First-principles data

At the a search for other structures (r2SCAN, from learned potentials' guesses) level, post-aragonite calcium carbonate shows an energy of the lowest-lying other polymorph found by crystal structure prediction with respect to the given structure of -139 meV per atom.